Mg6SeS5 (1 3 1) (C2/m) / r2SCAN / VBM depth below vacuum: 5.72 eV